Computed values

compound  case  functional  remark  Au self-force constant along the softest principal axis [eV/Å²]  intermediate principal on-site spring constant k_mid of gold [eV/Å²]  Au self-force constant along the stiffest principal axis [eV/Å²]
4H-silicon carbide  Au_{Si} center, 4H polytype, hexagonal (h) Si site, charge -1, 2 unpaired electrons  DFT-r2SCAN  the force constants are rough; sensitive to a small gap between the defect's levels  11.3  11.3  13.1